Q: What does DD-r2SCAN give for Cr on Si's site in beta-Si3N4 (P63/m) (net spin 2 μB at charge 0 and 3 μB at charge -1) (remark: such values missed their lab check)?
A: The lattice relaxation energy in charge state 0, starting from the relaxed structure of charge state -1 is 0.94 eV, the mean number of phonons emitted (Huang–Rhys factor) on relaxing in charge state 0 from the charge -1 geometry is 13, the ħΩ (charge 0, 0/-1 configuration coordinate) is 63 meV, the lattice relaxation energy in charge state -1, starting from the relaxed structure of charge state 0 is 0.95 eV, the mean number of phonons emitted (Huang–Rhys factor) on relaxing in charge state -1 from the charge 0 geometry is 14 and the ħΩ (charge -1, 0/-1 configuration coordinate) is 61 meV.

Q: What does DFT (r2SCAN) give for a Ge interstitial ($\mathrm{Ge_{i}}$) in diamond cubic Si (net spin moment: 0 μB for charge +2, 1 μB for charge +1) (remark: one charge is never the lowest (negative U); from an extrapolated curve; such values missed their lab check)?
A: The lattice relaxation energy in charge state +1, starting from the relaxed structure of charge state +2 is 0.09 eV and the mean number of phonons emitted (Huang–Rhys factor) on relaxing in charge state +1 from the charge +2 geometry is 9.9.

Q: What does HISS give for an As dopant on a Hf site ($\mathrm{As_{Hf}}$) in monoclinic HfO$_2$ (P2$_1$/c) (net spin moment: 1 μB for charge 0, 0 μB for charge -1) (remark: one charge is never the lowest (negative U); such values missed their lab check)?
A: The lattice relaxation energy in charge state 0, starting from the relaxed structure of charge state -1 is 1.11 eV, the mean number of phonons emitted (Huang–Rhys factor) on relaxing in charge state 0 from the charge -1 geometry is 26, the ħΩ (charge 0, 0/-1 configuration coordinate) is 37 meV, the lattice relaxation energy in charge state -1, starting from the relaxed structure of charge state 0 is 1.41 eV, the mean number of phonons emitted (Huang–Rhys factor) on relaxing in charge state -1 from the charge 0 geometry is 33 and the ħΩ (charge -1, 0/-1 configuration coordinate) is 38 meV.

Q: What does DD-r2SCAN give for Hg on a lattice site ($\mathrm{Hg_{Ge}}$) in diamond-cubic Ge (net spin moment: 1 μB for charge -1, 0 μB for charge -2) (remark: such values missed their lab check)?
A: The lattice relaxation energy in charge state -1, starting from the relaxed structure of charge state -2 is 0.03 eV, the mean number of phonons emitted (Huang–Rhys factor) on relaxing in charge state -1 from the charge -2 geometry is 2.6, the ħΩ (charge -1, -1/-2 configuration coordinate) is 13 meV, the lattice relaxation energy in charge state -2, starting from the relaxed structure of charge state -1 is 0.04 eV, the mean number of phonons emitted (Huang–Rhys factor) on relaxing in charge state -2 from the charge -1 geometry is 2.9 and the ħΩ (charge -2, -1/-2 configuration coordinate) is 15 meV.

Q: What does HISS give for a Ge dopant on a N site ($\mathrm{Ge_{N}}$) in w-AlN (net spin moment: 1 μB for charge 0, 0 μB for charge -1) (remark: such values missed their lab check)?
A: The lattice relaxation energy in charge state 0, starting from the relaxed structure of charge state -1 is 0.75 eV, the mean number of phonons emitted (Huang–Rhys factor) on relaxing in charge state 0 from the charge -1 geometry is 14, the ħΩ (charge 0, 0/-1 configuration coordinate) is 44 meV, the lattice relaxation energy in charge state -1, starting from the relaxed structure of charge state 0 is 0.76 eV, the mean number of phonons emitted (Huang–Rhys factor) on relaxing in charge state -1 from the charge 0 geometry is 14 and the ħΩ (charge -1, 0/-1 configuration coordinate) is 45 meV.

Q: What does hybrid DFT (HSE06) give for a Re dopant on a Zr site ($\mathrm{Re_{Zr}}$) in monoclinic ZrO$_2$ (spin magnetic moments of 2 and 1 μB in charge states -1 and -2, respectively, metastable in charge state -2) (remark: one charge is never the lowest (negative U); from an extrapolated curve; such values missed their lab check)?
A: The lattice relaxation energy in charge state -2, starting from the relaxed structure of charge state -1 is 1.07 eV and the mean number of phonons emitted (Huang–Rhys factor) on relaxing in charge state -2 from the charge -1 geometry is 46.

Q: What does DFT (r2SCAN) give for interstitial Pt in α-quartz SiO2 (P3221) (net spin 1 μB at charge +1 and 0 μB at charge 0) (remark: such values missed their lab check)?
A: The lattice relaxation energy in charge state +1, starting from the relaxed structure of charge state 0 is 1.61 eV, the mean number of phonons emitted (Huang–Rhys factor) on relaxing in charge state +1 from the charge 0 geometry is 82, the ħΩ (charge +1, +1/0 configuration coordinate) is 16 meV, the lattice relaxation energy in charge state 0, starting from the relaxed structure of charge state +1 is 1.64 eV, the mean number of phonons emitted (Huang–Rhys factor) on relaxing in charge state 0 from the charge +1 geometry is 76 and the ħΩ (charge 0, +1/0 configuration coordinate) is 18 meV.

Task: estimate the hybrid DFT (HSE06) result for a Se dopant on an O site ($\mathrm{Se_{O}}$) in alpha-Al$_2$O$_3$ (net spin moment: 0 μB for charge +2, 1 μB for charge +1) (remark: one charge is never the lowest (negative U); a lower electronic state was found; such values missed their lab check).
Answer: lattice relaxation energy in charge state +2, starting from the relaxed structure of charge state +1 2.19 eV and lattice relaxation energy in charge state +1, starting from the relaxed structure of charge state +2 2.70 eV

Task: estimate the hybrid DFT (HSE06) result for S on C's site in 4H-SiC (P63mc) (on the hexagonal site of C, net spin 0 μB at charge +2 and 1 μB at charge +1) (remark: from an extrapolated curve; such values missed their lab check).
Answer: lattice relaxation energy in charge state +1, starting from the relaxed structure of charge state +2 0.36 eV and mean number of phonons emitted (Huang–Rhys factor) on relaxing in charge state +1 from the charge +2 geometry 7.6

Task: estimate the DFT (r2SCAN) result for a vacancy on the N sublattice next to a Sc dopant on a Ga site ($\mathrm{V_{N}}$–$\mathrm{Sc_{Ga}}$) in α-GaN (net spin moment: 1 μB for charge +2, 0 μB for charge +1) (remark: one charge would lose its carrier to a band; from an extrapolated curve; such values missed their lab check).
Answer: lattice relaxation energy in charge state +2, starting from the relaxed structure of charge state +1 0.60 eV and mean number of phonons emitted (Huang–Rhys factor) on relaxing in charge state +2 from the charge +1 geometry 25

Task: estimate the DFT (r2SCAN) result for a vacancy of La in hexagonal La2O3 (P-3m1) (net spin 1 μB at charge -2 and 0 μB at charge -3) (remark: one charge is never the lowest (negative U); from an extrapolated curve; such values missed their lab check).
Answer: lattice relaxation energy in charge state -2, starting from the relaxed structure of charge state -3 0.68 eV and mean number of phonons emitted (Huang–Rhys factor) on relaxing in charge state -2 from the charge -3 geometry 25

Task: estimate the DFT (r2SCAN) result for Ga on Hf's site in HfZrO4 (Pc) (net spin 1 μB at charge 0 and 0 μB at charge -1) (remark: the same atoms are lower as another defect; from an extrapolated curve; such values missed their lab check).
Answer: lattice relaxation energy in charge state 0, starting from the relaxed structure of charge state -1 0.77 eV and mean number of phonons emitted (Huang–Rhys factor) on relaxing in charge state 0 from the charge -1 geometry 22